Calculated properties

bare RuO2(110) surface, etch step CCl4(g) → CCl3 (on 1 Ru) + Cl (on 1 Ru), where the CCl3 is held only through its Cl, with no bond from its C to the surface (CCl4 breaking its C-Cl bond), 1.18 nm² supercell | r2SCAN+rVV10 (remark: r2SCAN+rVV10's magnetism here may be an artefact) | chlorine-carbon distance in the transition-state geometry, for the bond that breaks: 2.42 Å | lower bound on the imaginary-mode wavenumber of the transition state: 113 cm⁻¹